DFT results

## AlB2N3 [Fmm2]
MACE-MPA-0 (machine-learned potential) results
remark: doubtful: it includes the strain energy of another functional's geometry
enthalpy of formation: -1.05 eV/atom

## orthorhombic ZrSnO4 [Cmmm, orthorhombic], (010)-plane biaxial strain: -3%
r2SCAN+rVV10 results
energy difference ΔE with respect to the unstrained lattice: 46.57 meV/atom
average in-plane normal stress (+ tensile, − compressive): -20.78 GPa

## rhombohedral La2PbTiO6 [R-3, rhombohedral]
MACE-MPA-0+D3(BJ) (machine-learned potential) results
remark: without LO-TO splitting
ω_max(Γ): 631 cm^-1

## calcite-type FeBO3 [R-3c], spins alternating (0001) planes
HSE03 results
net spin moment: 0.00 μB per atom

## rhombohedral Al2AsSb [R3m, rhombohedral], (0001)-plane biaxial strain: -0.75%
LDA results
calculated electronic band gap: 0.47 eV

## rhombohedral RbO3Cl [R3m, rhombohedral], ε = +1.6% along [1-100], all other strain components zero
PBE results
remark: without LO-TO splitting
ω_max(Γ): 877 cm^-1

## trigonal ScLuO3 [P-3m1, trigonal]
PBEsol results
ε_s: 24.7

## hexagonal Mg2OS [P-6m2, hexagonal], external pressure of 10 GPa
AM05 results
calculated electronic band gap: 1.08 eV